Calculated properties

near-interface As vacancy at Al2O3 on cation-terminated In0.5Ga0.5As(001), In0.5Ga0.5As side of interface 2 between the lower cation-terminated In0.5Ga0.5As(001) surface and Al2O3, depth 1.9 Å, site bonded to 2 Ga and 2 In by HSE06 (remark: one site in one model; one charge is only metastable; includes a wider rearrangement of the stack; this method missed its lab check) => ε(+1/0) − E_VBM, In0.5Ga0.5As 0.83 eV, E_CBM(In0.5Ga0.5As) − ε(+1/0) -0.31 eV, +1/0 CTL referenced to the VBM of amorphous Al2O3 2.75 eV, separation between the amorphous Al2O3 conduction-band edge and the +1/0 trap level, EC − Et 2.69 eV, ε(+1/-1) − E_VBM, In0.5Ga0.5As 0.74 eV, E_CBM(In0.5Ga0.5As) − ε(+1/-1) -0.22 eV